Simulation summary

[rev-vdW-DF2] CCCCC* → CCC* + C2* over the Si-terminated (011) facet of PtSi (b < a < c) (remark: a much lower path may exist): length of the breaking C-C bond at the TS = 2.16 Å, magnitude of the TS imaginary frequency with the slab atoms held fixed = 419 cm-1, net charge on the adsorbate at the saddle point (Bader partitioning) = -2.58 e, change in forward activation energy on including zero-point energy = -0.07 eV
[r²SCAN+rVV10//rev-vdW-DF2] decomposition of chemisorbed or physisorbed C₂H₂ to surface-bound CHC and H on N/Ti-terminated TiN(100) (remark: the same calculation in rev-vdW-DF2 missed its lab check): barrier height from the adsorbed reactant to the transition state = 1.14 eV, transition-state energy referenced to the vapor-phase reactant = 0.27 eV
[r²SCAN with HSE06 band edges] ferroelectric orthorhombic HfO₂, tungsten in an interstitial position (Wᵢ) (remark: a lower state may be missing; spin-orbit coupling matters here, and is left out; less sure for a partly filled d or f shell; a charge may not be stable; the host's gap may be too narrow): ε(3+/2+) − E_v = 2.80 eV, E_c − ε(3+/2+) = 3.28 eV
[HSE06 + transition-state theory with a kT/h prefactor] Si dangling bond (backed by two Si and one O) near the interface of SiO2 on Si(001) (model 3), 0.7 Å into the Si from interface 2, total charge 0, reaction: Si-H → H in one of that atom's back bonds (remark: one path at one site in one model; this method missed its lab check): common logarithm of the forward rate coefficient in s⁻¹, with zero-point correction, at 125 °C = -11.3, common logarithm of the forward rate coefficient in s⁻¹, with zero-point correction, at 400 °C = -1.2
[ωB97M-V without VV10//ωB97X-D3(BJ)] gaseous Ru(MeCp)(NH2), name: amido(methylcyclopentadienyl)ruthenium: total dipole moment = 0.07 D
[LAK on r²SCAN geometries] amorphous multicomponent oxide with In, Ga and Zn cations in a mole ratio of 1:3:2, O atom (bonded to 1 Ga and 3 Zn; 2.79 Å from the defect) at interstitial H (charge -1; as H on metal; nearest metals Ga at 1.6 Å, Ga at 2.4 Å, Zn at 2.4 Å, Ga at 2.8 Å and Zn at 2.9 Å) (remark: such values missed their lab check; a learned potential made the glass; usually not the lowest form at this charge; includes a lasting rearrangement of the glass): ¹⁷O quadrupole coupling constant (C_Q) = -3.20 MHz
[scalar-relativistic r²SCAN] isolated neutral Co–Hg atom pair, energies in the center-of-mass system, collision at zero impact parameter, lowest state found (remark: not checked against measurements): r_min at 300 eV = 0.883 Å, r_min at 1000 eV = 0.658 Å, r_min at 3000 eV = 0.4812 Å
[r²SCAN-D4//ωB97X-D3(BJ)] reactant complex of the gas-phase reaction HfCpCl3 + SiH3OSiOSiH3 → Hf(SiCl(OSiH3)2)CpCl2, singlet; second reactant: a molecular model of a twofold Si, which is a silylene; surface modeled: silica (remark: not checked against measurements): relative enthalpy at 298 K (vs. separated reactants) = -48.0 kJ/mol
[HISS] interstitial H in the GeO₂/Ge(001) interface region, 6.3 Å into the Ge from interface 1, bonded to 2 Ge at charge +1, bonded to 1 Ge at charge -1, Fermi level at the VBM of Ge, against H2 molecules (remark: one site in one model; its depth differs with its charge; not checked against measurements): formation energy of the defect with charge q = -1 = 2.27 eV
[r2SCAN] Ru [P63/mmc], Cu on Ru's site at the I2 stacking fault on (0001) (remark: this method missed its lab check; the reference site may not be converged): Δγ per 1% of sites (dilute random solution estimate) = -19.7 mJ/m²
[ωB97X-D3(BJ)] gaseous Y(iPr-fmd)2⁻, singlet, anion of: bis(N,N'-diisopropylformamidinato)yttrium (remark: a ground state's spin is unsure; more diffuse functions might bind the anion more; the ion is at best metastable): Y partial atomic charge (Hirshfeld) = -0.06 e, Hirshfeld charge on each N,N'-diisopropylformamidinato ligand = -0.47 e
[transition-state theory on r²SCAN+rVV10] amorphous SiO₂ with a surface OH concentration of 4.1 per nm², reaction O-H* + (O)2Si(SiCl3)Cl* → (O)3Si(SiCl3)* + HCl (later ligand exchange; following O-H* + Si2Cl6 → O-Si(SiCl3)Cl2* + HCl and then O-H* + O-Si(SiCl3)Cl2* → (O)2Si(SiCl3)Cl* + HCl; the grafted Si is bonded to two O of the surface; SiCl3 = trichlorosilyl), 1.45 nm² supercell (remark: this method missed its lab check on barriers; may be largely strain; one patch of a glass that a learned potential made): log10 of the rate constant in s⁻¹ at 100 °C = -24.1, log10 of the rate constant in s⁻¹ at 200 °C = -16.4, log10 of the rate constant in s⁻¹ at 300 °C = -11.4, log10 of the rate constant in s⁻¹ at 400 °C = -7.9
[r²SCAN ΔSCF on r²SCAN+rVV10 geometries] clean Mo(110) surface, Xe atom (bonded to Mo of the surface) of reacted XeF2 (split into Xe (on Mo) and 2 × F (on Mo)), surface coverage 0.89 nm⁻² (remark: not checked against measurements; other products may be lower): Xe 3d5/2 BE shift from Xe with 2 bonded F neighbors in XeF₂ vapor (WF of the adsorbate-free surface added) = -4.39 eV, initial-state Xe 3d5/2 binding energy shift (vs. Xe bound to 2 F in gaseous XeF₂, work function of the adsorbate-free surface added) = -2.00 eV, relaxation contribution to the Xe 3d5/2 chemical shift relative to Xe bonded to 2 F in the free XeF₂ molecule, after addition of the adsorbate-free substrate's work function = -2.39 eV
[r²SCAN+rVV10] Cu₂O(100) slab with 5.6 bridge-bonded OH per nm² (native Cu oxide model), H2O adsorbed on a full inhibitor layer of (dimethylamino)trimethylsilane (bound by SiMe3(NMe2) + H* → SiC3H9* + C2H7N; 2.8 per nm²), surface cell area 1.43 nm²: Δμ_z of the cell on adsorption, with z along the outward normal and positive meaning positive end outward = 0.09 e Å, ZPE correction to E_ads = 0.11 eV, harmonic adsorption entropy at 250 °C and 1 bar = -151 J/(mol K)
[HSE06] α-Al2O3 [R-3c], interstitial Fe, charge +2: Fe-O bond length (6 nearest O atoms) = 1.94 Å, harmonic iron–oxygen stretch constant for the 6 closest oxygen atoms = 11.2 eV/Å², Fe-Al bond length (2 nearest Al atoms) = 2.22 Å, harmonic iron–aluminum stretch constant for the 2 closest aluminum atoms = 9.8 eV/Å²
[HSE06 on r²SCAN geometries] low-density non-crystalline InGaZnO₄ (mass density 5.53 g/cm³), O atom (bonded to 2 In and 2 Zn at 1.97 to 2.41 Å), defect-free quenched configuration #7 (remark: such values missed their lab check; a learned potential made the glass): ¹⁷O quadrupole coupling constant (C_Q) = -1.59 MHz
[r²SCAN+rVV10 on rescaled rev-vdW-DF2 geometries] Ni-terminated δ-Ni₂Si(100) with Al substituted for one Ni atom 3.8 Å below the surface, lattice parameters b < a < c, Al moves off the lattice site on relaxation (remark: the same calculation in rev-vdW-DF2 missed its lab check on pure metals; the clean slab may be magnetic; a host atom moved far off its site): Al_Ni defect formation energy (μ_Al from solid Al, μ_Ni from ferromagnetic bulk Ni) = 0.65 eV
[r²SCAN on r²SCAN+rVV10 geometries] bare Si(100) p(2×2) surface with tilted dimers, C atom (in C4F6, which has no bond to the surface; bonded to F and 2 C; one of 2 alike) of reacted octafluorocyclobutane (split into C4F6 (with no bond to the surface) and 2 × F (on Si)), surface coverage 0.85 nm⁻² (remark: other products may be lower): ground-state partial charge on C from Bader analysis = 0.70 e
[PBEsol + Landauer transport] CsCl-type NiAl(110) / O (3.4 atoms/nm²) / CsCl-type NiAl(110) stack, sequence from the lowest layer up, close-packed atomic rows parallel to each other (remark: the same calculation in r2SCAN missed its lab check on sharp joins of pure metals; an idealized interface): resistance-area product = 0.880 fΩ m², electron reflection coefficient R (mean) = 47.6 %, Landauer–Büttiker conductance per unit area = 0.5406 ×10¹⁵ S/m²
[rev-vdW-DF2//r²SCAN+rVV10] amorphous Si2N2O with 1.7 NH2, 3.4 OH and 3.4 NH per nm², reaction O-H* + Hf(NMe2)4 → O-Hf(NMe2)3* + HNMe2 (with further changes of bonds; Hf(NMe2)4 = tetrakis(dimethylamido)hafnium), 1.18 nm² cell (remark: r2SCAN+rVV10 missed its lab check on barriers; its edge-sharing tetrahedra may be unusually reactive; one patch of a glass that a learned potential made; the slab has a lower form): saddle-point energy relative to the isolated reactants = -1.14 eV, largest barrier from a minimum on the path itself = 0.18 eV
[CCSD(T)//ωB97X-D3(BJ)] gas-phase dissociative ionization e⁻ + SiEt2Cl2 → SiEt2Cl + Cl⁺ + 2 e⁻ (remark: not checked against measurements): 0 K thermochemical limit for the reaction = 17.85 eV
[PBE0-D3(BJ)//ωB97X-D3(BJ)] Os(OH)₂⁺ + OH + 2e⁻ channel in electron ionization of gas-phase Os(OH)₃ (remark: not checked against measurements; includes a large, rough spin-orbit shift; a ground state's spin is unsure): 0 K thermochemical limit for the reaction = 11.60 eV
[transition-state theory on r²SCAN+rVV10 (no better than guessing on published processes)] bare Mo(110) vs. amorphous Si₃N₄ (4.3 nm⁻² NH₂, 4.3 nm⁻² NH), initial uptake of MoCl5 after the inhibitor pyrrole (100 Pa; a full layer wherever it stays), at 10 Pa precursor (remark: this method missed its lab check on sticking probabilities; first steps on ideal surfaces, not a film's selectivity; one patch of a glass that a learned potential made; the limits are for a further step that takes 1 s or no time; the slab has a lower form; this approach missed its lab check on selectivity; uptake on Mo(110) is rough; uptake on Si3N4 is rough): lower limit of the common logarithm of the Mo(110)-to-Si₃N₄ uptake-rate ratio at 550 °C = -3.5, upper limit of log10 of the uptake rate on Mo(110) over that on Si₃N₄ at 550 °C = 0.5
[HSE06 + transition-state theory with a kT/h prefactor] a-HfO₂/a-InGaZnO₄ interface with a nearby oxygen vacancy, 1.9 Å into the amorphous HfO2 from interface 1, total charge +2, reaction: H in the O vacancy + H on a nearby anion → the vacancy + H2 (remark: one path at one site in one model; the reactants have a lower arrangement; not checked against measurements): common logarithm of the forward rate coefficient in s⁻¹, with zero-point correction, at 125 °C = 7.9, common logarithm of the forward rate coefficient in s⁻¹, with zero-point correction, at 400 °C = 10.2
[HISS] Ga dangling bond with two As and one O back-bond near the Al₂O₃/Ga-terminated GaAs(001) interface, 0.8 Å into the GaAs from interface 1, the upper cation-terminated (001) face of GaAs against Al2O3, total charge 0, reaction: Ga-H → bare Ga + H in a nearby bond (remark: one path at one site in one model; the bonds that change differ from those named; not checked against measurements): ΔE_rxn = 1.58 eV
[transition-state theory on rev-vdW-DF2//r²SCAN+rVV10] clean Co(0001) surface, HfCl4 adsorbed, 0.84 nm² surface unit cell, gas-phase pressure of 10 Pa (remark: this method missed its lab check on desorption): log10 of the fractional coverage of physisorbed or chemisorbed intact molecules in equilibrium with the gas at 250 °C, not counting reactions = 0.0
[ωB97M-V//ωB97X-D3(BJ)] the gas-phase dissociation TiCl3(NC4H8) → TiCl3 + NC4H8, ligand: pyrrolidino (remark: not checked against measurements): bond dissociation energy at 0 K = 2.90 eV
[DD-PBE0] substitutional N at the O site in a-InGaZnO with In:Ga:Zn = 2:1:1, at an O site with original bond lengths of 1.86 and 1.90 Å (Ga–O) and 2.05 Å (In–O) (remark: a learned potential made the glass; not checked against measurements, and a related check on crystals missed; one site in one model): energy change on filling the oxygen vacancy from ½N₂ (charge 0 before and -1 after, Fermi level at the conduction band edge, negative if favourable) = 0.41 eV, energy change on filling the oxygen vacancy from ½N₂ (charge +2 before and -1 after, Fermi level at the conduction band edge, negative if favourable) = -0.30 eV
[optB88-vdW//r²SCAN+rVV10] amorphous Si₃N₄ with 4.3 NH₂ and 4.3 NH per 100 Å² of surface, reaction C4H11O3Si* + H* → C4H10 + H2O3Si* at a full inhibitor layer of butyltrihydroxysilane (bound by Si(nBu)(OH)3 + NH2* → SiC4H11O3* + NH3; 3.4 per nm²), surface cell area 1.16 nm² (remark: r2SCAN+rVV10 missed its lab check on layers' densities and losses; its edge-sharing tetrahedra may be unusually reactive; one patch of a glass that a learned potential made; the slab has a lower form): activation barrier = 3.15 eV, reaction energy before product desorption = -0.13 eV, ΔE_rxn to the separated products = 0.28 eV, by-product desorption energy = 0.41 eV
[ωB97X-D3(BJ)] gaseous Sn(SH)⁻, triplet, anion of: (sulfanyl)tin: Sn–S distance = 2.549 Å
[harmonic transition-state theory on optB88-vdW//rev-vdW-DF2] CH₃C(CH)CH₂_ads → CH₃C(CH)CH_ads + H_ads on silicon-terminated Mo₃Si(110) (remark: the same calculation in rev-vdW-DF2 missed its lab check on barriers): log10 of the forward rate constant in s⁻¹ at 200 °C = 8.7, log10 of the forward rate constant in s⁻¹ at 300 °C = 9.6, log10 of the forward rate constant in s⁻¹ at 400 °C = 10.3, log10 of the reverse rate coefficient in s⁻¹ per surface site at 300 °C, for unit coverages of the reacting species = 8.7
[PBE0-D3(BJ)] gas-phase reaction InMe2(dmp) + HF → InMeF(dmp) + CH4, dmp: 3-dimethylaminopropyl: magnitude of the imaginary frequency at the transition state = 854 cm-1, R_TS(F-H) for bond breaking = 1.137 Å, R_TS(In-C) for bond breaking = 2.424 Å, length of the incipient C-H bond at the first-order saddle point = 1.426 Å, length of the incipient In-F bond at the first-order saddle point = 2.349 Å